| Crystal | Case | Theory | Remark | Reaction energy ΔEr with non-interacting reactants and non-interacting products [eV] |
|---|---|---|---|---|
| Si dangling bond back-bonded to three Si atoms near the Al2O3/Si(001) interface | 0.9 Å into the Si from interface 1, the upper (001) face of Si against Al2O3, total charge 0, reaction: Si• + H2 → Si-H + H | HISS | one path at one site in one model; the bonds that change differ from those named; the same calculation in HSE06 missed its lab check | 1.28 |